Calculated properties

RPBE ΔSCF on r²SCAN+rVV10 geometries gives a Cl atom (bonded to Al, and to Ru of the surface; one of 2 alike) of intact adsorbed AlCl3 on clean Ru(0001) (surface concentration Γ = 0.99 nm⁻²) (remark: its lab check passed, but had no case like this; at best metastable, as a reacted form is lower) a core-level Cl 2p3/2 binding energy (from the Fermi level, calibrated to one measured line) of 198.65 eV.
r2SCAN meta-GGA gives a Ga atom (bonded to 4 O; 3.59 Å from the defect) at an O vacancy holding one H (charge -1; as H on metal; the missing O was bonded to 2 In and 2 Zn; nearest metals Zn at 2.0 Å, In at 2.3 Å, In at 2.4 Å, Ga at 2.5 Å and Zn at 2.6 Å) in amorphous mixed oxide of indium, gallium and zinc in the atomic proportions 3:1:1 (remark: such values missed their lab check; a learned potential made the glass; it may ionize in a larger cell; metals trap two of the electrons, and in HSE06 such forms are almost never as stable as charge +1) a quadrupole coupling C_Q of ⁷¹Ga of -13.1 MHz and a field-gradient asymmetry η of 0.66.
detailed balance with unit sticking on r²SCAN+rVV10//rev-vdW-DF2 gives CH3CH2CH2CH3 on the Si-terminated (021) facet of TiSi2 in the C49 structure (axis convention a < c < b) (remark: the same calculation in rev-vdW-DF2 missed its lab check on binding energies) a log10 of the desorption rate constant in s⁻¹ (200 °C) of 12.2, a log10 of the desorption rate constant in s⁻¹ (300 °C) of 12.7 and a log10 of the desorption rate constant in s⁻¹ (400 °C) of 13.0.
RPBE + a wind-force scattering model predicts that the exchange of a host Al atom with a neighboring Al vacancy in Cu2Al3 (P-3m1, trigonal) (migration path within the Al 2d sublattice, length 2.8 Å, fractional vector [0.33, 0.67, 0.3]) (remark: the same calculation in r2SCAN missed its lab check) has an electron-wind coefficient K, the wind's effective charge times the resistivity (negative if pushed along the electron flow) (current along the jump) of -74 μΩ cm.
r2SCAN meta-GGA predicts that wurtzite-structure GaN with 4.17% of its cation sites occupied by Y (stress-free, single Ga46Y2N48 special quasirandom structure, collective polarization reversal through the hexagonal-BN-like intermediate) (remark: the same calculation in r2SCAN+rVV10 missed its lab check; real films switch at far lower fields) has an intrinsic coercive field from the path's steepest slope (forward) of 37.3 MV/cm and an intrinsic coercive field from the path's steepest slope (backward) of 37.3 MV/cm.
HSE06 on r²SCAN+rVV10 geometries predicts that wurtzite-structure GaN with 4.17% of its cation sites occupied by Yb (σ = 0, Ga46Yb2N48 SQS (one configuration), lowest path found for P reversal of 48 f.u., no constraint on the path) (remark: not checked against measurements) has a switching barrier of 104.5 meV per formula unit.
r²SCAN+rVV10 predicts that the reaction Mo(CO)6 → Mo(CO)5* + CO* at a full inhibitor layer of 1-hexyne (bound by BuCCH → C6H9* + ½ H2; 5.4 per nm²), less one molecule per cell, on clean W(110) (lateral cell area: 1.48 nm²) (remark: not checked against measurements; a structure isn't fully relaxed; other bonds change too; the top may be a constrained point on the way into the layer; the true top may be higher) has a transition-state energy (relative to the separated reactants) of 1.39 eV and a shift of the transition-state energy by the inhibitor (inhibited less uninhibited surface, each at its best site) of 6.99 eV.
r²SCAN+rVV10 gives the reaction O-InMe2* + O3 → O-InMe(CH2-OOOH)* (oxidant's insertion; following O-H* + InMe3 → O-InMe2* + CH4; the grafted In is bonded to one O and one OH of the surface) on alpha-cristobalite SiO2 (101) surface, single silanol coverage 4.9 /nm² (1.63 nm² slab cell) (remark: not checked against measurements) a reaction energy (from the separated reactants to the product) of -2.03 eV and a reaction energy (from the separated reactants to the product, at the best site found) of -2.36 eV.